rhombohedral Gd₂MgFeO₆ (R-3, No. 148) by r2SCAN+U -> mean atomic volume 11 A^3/atom